{"compound": "reaction SiH3N(CH3)2* → N(CH3)2* + SiH3* on Si-terminated IrSi(011) (axes b < a < c) precovered with 3.8 N(CH3)2 per nm²", "system": "supercell area of 1.57 nm²", "method": "harmonic transition-state theory on optB88-vdW//rev-vdW-DF2", "remark": "the same calculation in rev-vdW-DF2 missed its lab check on clean surfaces' barriers; the layer rearranges into a higher form than its reference, and a lower one may exist; any barrier to entering the layer is left out; only an estimate, as no saddle converged; may be too fast, as any rise to the separated fragments isn't counted", "log10(s_r) at 300 °C, with s_r the reactive sticking coefficient without blocking by the layer": -5.1}